Calculated properties

Calculations on ordered Ta₀.₂₅Nb₀.₇₅O₂ in #65 with PBE (remark: doubtful: it includes the strain energy of another functional's geometry) yield a formation energy of -2.56 eV per atom.

Calculations on damiaoite (In₂Pt) with PBEsol yield a bulk modulus of 108 GPa.

With BLYP, we obtain for anatase-type ZrO2 in I41/amd (+2% biaxial strain in the (001) plane) a lowest optical phonon at the zone centre (negative if imaginary) of 131.3 cm⁻¹, a mean electronic relative permittivity of 4.406, a long-wavelength refractive index (mean over directions) of 2.099 and a birefringence (extraordinary less ordinary index) of -0.034. As measured, unstrained ZrO2 (baddeleyite, P21/c) has a size of the birefringence of 0.07 (single crystal, at 589 nm). As measured, unstrained ZrO2 (phase not stated) has an electronic permittivity of 4.8 (refractive index squared) and a refractive index of 2.13.

With PET-OMat-S (machine-learned potential), we obtain for GeSb₂Te₄ in #166 (+2.4% biaxial strain in the (0001) plane) an energy relative to the unstrained cell of 4.000 meV/atom and a mean in-plane stress, positive in tension of 0.918 GPa.

Calculations on ordered GaSe₀.₅S₀.₅ in #186 with PBE+D3(BJ) yield a hole mass (harmonic mean over directions) of 0.320 m_e.

With PBEsol, we obtain for RbAuSe in Cmcm (+2.4% biaxial strain in the (100) plane) a static dielectric constant of 10.3.

Calculations on Mo₃NbC₂N₂ in #6 with LDA yield a volume of 10.1 Å³ per atom.

Calculations on a 2D form of NbS₂ (+2% biaxial strain in its plane) with PBE (remark: without LO-TO splitting) yield a highest zone-center phonon of 370 cm⁻¹.